Computed values

According to r2SCAN+U+rVV10 shifted to the HSE06 gap, TlNiCrCl6 (P312) has a static index of refraction (electronic only) of 1.93, an ion-clamped dielectric constant of 3.72, a refractive index n (λ = 589 nm) of 1.99, a Δn (long-wavelength limit) of 0.016, a birefringence at 589 nm of 0.020 and an Abbe number Vd of 18.

According to r2SCAN+rVV10 shifted to the HSE06 gap, CeBr8 (C2/c) has a static index of refraction (electronic only) of 2.19, an ion-clamped dielectric constant of 4.80, a refractive index n (λ = 589 nm) of 2.46, a Δn (long-wavelength limit) of 0.436, a birefringence at 589 nm of 0.581 and an energy at which direct absorption first reaches 1 per micrometre of 1.94 eV.

At the r2SCAN shifted to the HSE06 gap level, Na5NpO4 (C2/m) shows a static index of refraction (electronic only) of 2.49, an ion-clamped dielectric constant of 6.18, a refractive index n (λ = 589 nm) of 1.62, a Δn (long-wavelength limit) of 0.890, a birefringence at 589 nm of 0.712 and an energy at which direct absorption first reaches 1 per micrometre of 0.67 eV.

According to r2SCAN shifted to the HSE06 gap, CsLi3Y2S5 (Cmcm) has a static index of refraction (electronic only) of 2.14, an ion-clamped dielectric constant of 4.56, a refractive index n (λ = 589 nm) of 2.22, a Δn (long-wavelength limit) of 0.076, a birefringence at 589 nm of 0.093 and an Abbe number Vd of 18.

At the r2SCAN+U shifted to the HSE06 gap level, VOF2 (P1) shows a static index of refraction (electronic only) of 2.00, an ion-clamped dielectric constant of 4.02, a refractive index n (λ = 589 nm) of 2.21, a Δn (long-wavelength limit) of 0.309, a birefringence at 589 nm of 0.474 and an energy at which direct absorption first reaches 1 per micrometre of 2.48 eV.

At the r2SCAN shifted to the HSE06 gap level, Mg6Sn2Ge (Immm) shows a static index of refraction (electronic only) of 3.85, an ion-clamped dielectric constant of 14.9, a refractive index n (λ = 589 nm) of 5.58, a Δn (long-wavelength limit) of 0.023, a birefringence at 589 nm of 0.196 and an energy at which direct absorption first reaches 1 per micrometre of 1.57 eV.

At the r2SCAN shifted to the HSE06 gap level, NaCaPaO4 (Imma) shows a static index of refraction (electronic only) of 1.76, an ion-clamped dielectric constant of 3.11, a refractive index n (λ = 589 nm) of 1.79, a Δn (long-wavelength limit) of 0.121, a birefringence at 589 nm of 0.128 and an Abbe number Vd of 43.

According to r2SCAN shifted to the HSE06 gap, K6O(AsO4)Cl (F-43m) has a static index of refraction (electronic only) of 1.56, an ion-clamped dielectric constant of 2.42, a refractive index n (λ = 589 nm) of 1.59, an Abbe number Vd of 22, an energy at which direct absorption first reaches 1 per micrometre of 3.11 eV and a calculated absorption onset energy minus bandgap of 0.07 eV.

According to r2SCAN+rVV10 shifted to the HSE06 gap, C30H34O2 (P-1) has a static index of refraction (electronic only) of 1.76, an ion-clamped dielectric constant of 3.09, a refractive index n (λ = 589 nm) of 1.80, a Δn (long-wavelength limit) of 0.234, a birefringence at 589 nm of 0.273 and an Abbe number Vd of 21.

According to r2SCAN shifted to the HSE06 gap, CaCN2 (Pnma) has a static index of refraction (electronic only) of 1.85, an ion-clamped dielectric constant of 3.41, a refractive index n (λ = 589 nm) of 1.88, a Δn (long-wavelength limit) of 0.434, a birefringence at 589 nm of 0.470 and an Abbe number Vd of 34.

At the r2SCAN shifted to the HSE06 gap level, Fr2KAuF6 (Fm-3m) shows a static index of refraction (electronic only) of 1.63, an ion-clamped dielectric constant of 2.66, a refractive index n (λ = 589 nm) of 1.66, an Abbe number Vd of 24, an energy at which direct absorption first reaches 1 per micrometre of 3.08 eV and a calculated absorption onset energy minus bandgap of 0.00 eV.

According to r2SCAN shifted to the HSE06 gap, Ba3LaZnWReO12 (R3m) has a static index of refraction (electronic only) of 2.22, an ion-clamped dielectric constant of 4.95, a refractive index n (λ = 589 nm) of 2.31, a Δn (long-wavelength limit) of 0.057, a birefringence at 589 nm of 0.061 and an Abbe number Vd of 19.